First-principles data

Task: estimate the PBE+rVV10L result for CSiO4 (F-43m, No. 216) (remark: doubtful).
Answer: directionally averaged hole effective mass (harmonic mean) 1.454 mₑ

Task: estimate the PBEsol result for Ge2SeS (P4/mmm, No. 123).
Answer: elastic stiffness coefficient c44 32.99 GPa, Poisson's ratio (Voigt–Reuss–Hill average) 0.204, longitudinal sound velocity v_l (polycrystalline) 5.123 km/s, polycrystalline transverse sound velocity 3.125 km/s and Debye temperature from elastic wave velocities 376.6 K